Calculated properties

| Crystal | Space group | Case | Theory | Remark | Result |
|---|---|---|---|---|---|
| TiO2 | P3221 | uniaxial strain ∥ [1-100]: -1.6% | r²SCAN | - | energy relative to the unstrained cell 0.881 meV/atom; uniaxial stress, positive in tension -0.768 GPa |
| SnSi5C6 | P3m1 | (10-10) biaxial strain, ε_∥ = +1.5%, ε_⊥ = 0 | PET-MAD-S 1.6 (machine-learned potential) | - | energy relative to the unstrained cell 7.871 meV/atom; mean in-plane stress, positive in tension 7.233 GPa |
| Cd3Hg3S5Se | P3m1 | (0001) biaxial strain, ε = -3% | r²SCAN | - | energy relative to the unstrained cell 14.03 meV/atom; mean in-plane stress, positive in tension -2.755 GPa |
| chalcopyrite CuGaSe2 | I-42d | (001) biaxial strain, ε_∥ = +1.6%, ε_⊥ = 0 | GGA-PBEsol | doubtful | energy relative to the unstrained cell 4.990 meV/atom |
| B1 TaC | - | uniaxial strain ∥ [111]: -0.75% | PET-OMAD-S (machine-learned potential) | - | energy relative to the unstrained cell 0.618 meV/atom; uniaxial stress, positive in tension -2.270 GPa |
| ordered Cd0.5Zn0.5S | Ima2 | (100) biaxial strain, ε_∥ = -4.5%, ε_⊥ = 0 | PET-OMat-S+D3(BJ) (machine-learned potential) | - | energy relative to the unstrained cell 46.08 meV/atom; mean in-plane stress, positive in tension -7.990 GPa |
| In6P3As2Sb | P3m1 | (0001) biaxial strain, ε_∥ = -1.5%, ε_⊥ = 0 | GGA-PBEsol | - | energy relative to the unstrained cell 5.573 meV/atom; mean in-plane stress, positive in tension -2.211 GPa |
| HfGeO4 | Cmmm | (001) biaxial strain, ε = -1.5% | GGA-PBE | - | energy relative to the unstrained cell 5.667 meV/atom; mean in-plane stress, positive in tension -5.447 GPa |
| Rb2FBr | P4/mbm | +0.5% uniaxial strain along [100] | GGA-PBE | - | energy relative to the unstrained cell 0.066 meV/atom; uniaxial stress, positive in tension 0.119 GPa |
| ferroelectric NaNO2 | - | (100) biaxial strain, ε = -3.6% | PBE+D4 | - | energy relative to the unstrained cell 7.454 meV/atom; mean in-plane stress, positive in tension -2.611 GPa |
| Au5Sn | R32 | (0001) biaxial strain, ε = -0.75% | PET-OMat-S (machine-learned potential) | - | energy relative to the unstrained cell 0.587 meV/atom; mean in-plane stress, positive in tension -0.690 GPa |
| 10H-SiC | P3m1 | (0001) biaxial strain, ε = +2.4% | GFN1-xTB (tight binding) | - | energy relative to the unstrained cell 19.08 meV/atom; mean in-plane stress, positive in tension 10.84 GPa |
| ScNbNi2 | Pm | uniaxial strain ∥ [001]: +1.5% | MACE-MPA-0 (machine-learned potential) | - | energy relative to the unstrained cell 0.656 meV/atom; uniaxial stress, positive in tension 0.986 GPa |
| MnFe2Ni9 | Cmmm | (001) biaxial strain, ε = +1.6% | MEAM (force field) | - | energy relative to the unstrained cell 4.303 meV/atom; mean in-plane stress, positive in tension 3.755 GPa |
| ordered ZnS0.5Se0.5 | Pmn21 | (010) biaxial strain, ε = -0.8% | GGA-PBEsol | - | energy relative to the unstrained cell 1.055 meV/atom; mean in-plane stress, positive in tension -1.025 GPa |
| Zr2CN | P4/mmm | +2.25% uniaxial strain along [100] | PET-MAD-S 1.6 (machine-learned potential) | - | energy relative to the unstrained cell 6.500 meV/atom; uniaxial stress, positive in tension 7.439 GPa |